First-principles data

r2SCAN+rVV10 predicts that the etch step PF3(g) → F (on 2 Mg) + PF2 (on 2 Mg and 1 O), with the surface's Mg-O parted (PF3 breaking its P-F bond) on bare (100) surface of MgO (1.41 nm² cell) (remark: the saddle covers only a later part of the step; the saddle may be that of another motion) has an outward dipole moment of the cell at the TS relative to the unreacted surface of -0.48 e Å.
DFT-r2SCAN predicts that an O atom (bonded to 2 In and 1 Ga; to 1 In and 2 Ga without the defect; 2.44 Å from the defect) at interstitial H (charge +1; as a hydroxyl; nearest metals Zn at 2.3 Å, Zn at 2.5 Å, In at 2.6 Å, In at 2.8 Å and In at 2.8 Å) in non-crystalline In–Ga–Zn oxide with [In]:[Ga]:[Zn] = 3:1:1 (remark: such values missed their lab check; a learned potential made the glass; includes a lasting rearrangement of the glass) has a nuclear quadrupole coupling constant C_Q of ¹⁷O of 5.66 MHz and a quadrupole asymmetry parameter η of 0.12.
optB88-vdW on rev-vdW-DF2 geometries predicts that an ordered monolayer of the thiol C6H6S (R-SH → RS* + ½ H2, R = phenyl) on bare Rh(111) (4.6 molecules per nm², 2 per cell) (remark: this kind of calculation missed its lab check; such changes were mostly too negative; noisy by about 0.05 eV) has a work function shift relative to the uncoated surface of -2.21 eV.
DFT-r2SCAN gives a Zn atom (bonded to 4 O; 3.58 Å from the defect) at an O vacancy (charge +2; the missing O was bonded to 2 In and 2 Zn; nearest metals In at 2.1 Å, In at 2.2 Å, Zn at 2.4 Å, Zn at 2.7 Å and Zn at 3.3 Å) in amorphous ternary oxide containing indium and zinc in a mole ratio of 1 to 1 (remark: not checked against measurements; a learned potential made the glass; without the cell's charged background, about 0.2 eV higher per unit of positive charge; with the core hole its sign may differ) a Zn 1s binding energy shift without final-state effects, relative to the Zn average in the defect-free film of 0.09 eV and a Zn 1s binding energy shift in the initial-state approximation, relative to the same atom without the defect of 0.11 eV.
r2SCAN on HSE06 geometries gives La on Hf's site next to Ta on Hf's site in HfZrO4 [Pc] (polar orthorhombic phase, Hf and Zr in alternate (001) planes, charge -1, spin 1/2, about C1 symmetry, nucleus: Zr with 7 O at 2.04 to 2.26 Å, 3.45 Å from the atom with the most spin) (remark: hardly checked against measurements for such a metal; the isotropic part lacks core polarization; in a test radical the isotropic part was over 25% off the all-electron value) a Zr-91 spin-dipolar hyperfine constant A_dip (A∥ = A_iso + 2A_dip) of -0.63 MHz.
DFT-r2SCAN predicts that an oxygen vacancy close to the interface between SiO2 and the polar faces of 4H-SiC (model 3) (0.8 Å into the amorphous SiO2 from interface 1, the Si face, (0001), of 4H-SiC against SiO2) (remark: one site in one model; shallow levels aren't counted) has a stable charge state q for all Fermi levels in the 4H-SiC gap of 0.00 e.
HSE06 ΔSCF on r2SCAN+rVV10 geometries predicts that an N atom (in a molecule with no bond to the surface; bonded to 2 C and Si; accepting an H bond from N; one of 3 alike) of intact adsorbed SiH(NMe2)3 on (0001) face of beta-Si3N4 bearing 6.0 NH2 and 6.0 NH species per square nanometre (coverage 0.67 per nm²) (remark: its lab check passed, but had no case like this) has a N 1s binding energy (referenced to the vacuum level of the adsorbate-free surface, calibrated to one measured line) of 403.21 eV and a nitrogen 1s core-electron binding energy shift (ΔCEBE) from the same level in the substrate of 2.78 eV.
DFT-r2SCAN predicts that a Pt atom occupying a C lattice site in MoC [P-6m2] (remark: not checked against measurements) has a Pt impurity formation energy, referenced to bulk Pt and diamond of 6.96 eV.